Q: What does RPBE ΔSCF on r2SCAN+rVV10 geometries give for a Ta atom (bonded to 5 Cl, and to 3 Ir of the surface) of intact adsorbed TaCl5 on clean Ir(111) (coverage 0.98 per nm²) (remark: not checked against measurements; less sure for a transition metal in a compound)?
A: The Ta 4f7/2 CLS relative to Ta coordinated to 5 Cl in an isolated TaCl₅ molecule, with the pre-adsorption surface work function added is -3.75 eV.

Task: estimate the B3LYP-D4/C-PCM result for the aqueous oxidation of the Si-Si bond of SiH2(OH)-Si(SiH3)2GeH3 (a cluster model of SiGe) by HO2⁻ (3 further explicit waters, etchant at 1 mol/L, multistep oxidation) (remark: this method missed its lab check).
Answer: free energy rise between the two structures that determine the ωB97M-V barrier (25 °C) 40.5 kJ mol⁻¹

Task: estimate the HSE result for a fluorine substitutional on oxygen complexed with a nitrogen substitutional on oxygen (F_O–N_O) in monoclinic zirconia (in its lowest form at each charge) (remark: the pair may not be bound; not checked against measurements).
Answer: relaxation volume in charge state +3 with the Fermi level at the valence band maximum 4.7 Å3 and relaxation volume for q = +3, EF at the CBM 3.0 Å3

Task: estimate the r2SCAN on r2SCAN+rVV10 geometries result for the reaction Si-H + HF → Si-F + H2 of one molecule with one Si-H bond in hydrogenated a-SiC containing 42 atom % H (Si₄₀C₄₄H₆₀ supercell) (at one 1.51 Å bond picked as typical, with the attacked Si bonded to 1 H and 3 C, and the leaving H to 1 Si) (remark: not checked against measurements; the glass is a bond-switching model).
Answer: reactant complex energy with respect to the isolated molecule and the empty glass -0.22 eV

Task: estimate the LAK with a full core hole on r2SCAN geometries result for an O atom (neighbours Zn at 1.96 Å (which has 4 O), Zn at 1.97 Å (4 O), Zn at 2.01 Å (4 O), In at 2.22 Å (6 O)) in a-In–Ga–Zn–O with cation ratio In:Ga:Zn = 1:1:4 (defect-free, quenched sample 1, 1 eV broadening, energy scale calibrated to ZnO's measured peak) (remark: not checked against measurements; a learned potential made the glass).
Answer: O K-edge absorption cross section at the 1st of 4 peaks 0.76 Mb, X-ray absorption cross-section σ at the 2nd of 4 O K-edge peaks 0.88 Mb, O K-edge NEXAFS cross section at the 3rd of 4 maxima 0.78 Mb and oxygen K-edge X-ray absorption cross section at peak 4 of 4 0.43 Mb

Q: What does HSE give for a molybdenum substitutional on hafnium (Mo_Hf) in hafnon (hafnium silicate) (remark: a further charge may be stable)?
A: The maximum stable charge state is 2 e.

Q: What does LAK on r2SCAN geometries give for an O atom (bonded to 2 In and 2 Zn; 3.64 Å from the defect) at interstitial H (charge -1; as a hydroxyl; nearest metals Ga at 2.6 Å, In at 2.7 Å, In at 2.7 Å, In at 2.9 Å and Zn at 3.0 Å) in amorphous InGaZnO₄ with a low mass density of 5.24 g cm⁻³ (remark: such values missed their lab check; a learned potential made the glass; metals trap two of the electrons, and in HSE06 such forms are almost never as stable as charge +1; includes a lasting rearrangement of the glass)?
A: The ¹⁷O QCC (C_Q) is 5.73 MHz.

Q: What does r²SCAN give for F on O's site next to Mg on Al's site in alpha-Al2O3 [R-3c] (charge 0)?
A: The 2-atom average of the O net atomic charge (Bader) at 2.2 Å from the defect center is -1.66 e, the net atomic charge from Bader analysis for one O atom 2.3 Å from the center of the defect is -1.65 e, the net atomic charge from Bader analysis for one O atom 2.4 Å from the center of the defect is -1.65 e, the net atomic charge from Bader analysis for one Al atom 2.4 Å from the center of the defect is 2.50 e, the net atomic charge from Bader analysis for one Al atom 2.6 Å from the center of the defect is 2.51 e and the net atomic charge from Bader analysis for one O atom 2.7 Å from the center of the defect is -1.67 e.

Q: What does rev-vdW-DF2 on r2SCAN+rVV10 geometries give for the reaction Si-O + HCl → Si-Cl + H-O of one molecule with one Si-O bond in porous OSG (SiCOH) with CH3/Si = 2/3 (Si₂₇C₁₈O₄₅H₅₄ cell) (lowest found in a search over such bonds) (remark: the same calculation in r2SCAN+rVV10 missed its lab check on reaction energies; the glass is a bond-switching model)?
A: The product-state energy with the free molecule plus empty glass as the zero of energy (negative = more stable) is -0.23 eV.

Q: What does DD-r2SCAN give for Sn on Ga's site next to a vacancy of Ga in wurtzite GaN [P63mc] (net spin 2 μB at charge 0 and 1 μB at charge -1) (remark: such values missed their lab check)?
A: The free-to-bound emission linewidth at 0 K (electron capture in charge state 0) is 0.41 eV and the photoluminescence linewidth at 0 K for recombination of a valence-band hole with the defect in charge state -1 is 0.40 eV.

Task: estimate the ωB97X-D3(BJ) result for gaseous MoCp(CO) (name: carbonyl(cyclopentadienyl)molybdenum) (remark: a ground state's spin is unsure).
Answer: shortest distance from the central molybdenum atom to a ligand carbon atom 1.936 Å, longest Mo–C distance from the central atom to a ligand 2.343 Å and C–Mo–Cp(centroid) 120 °

Q: What does DFT-LDA give for rutile TiO2 with 1 Al for Ti and 1 P for Ti in 8 formula units (lowest arrangement found, stress-free, space group P1, the ideal rutile cell's axes a ≤ b, single domain at 0 K and fixed strain) (remark: the same calculation in r2SCAN+rVV10 missed its lab check; the cell is polar, so this may be a frozen ferroelectric's response; undoped rutile TiO2 comes out much too soft)?
A: The lowest principal static dielectric constant is 26.1, the second-largest eigenvalue of the total (electronic + ionic) dielectric tensor is 47.0 and the static dielectric constant κ along the highest-permittivity principal axis is 52.2.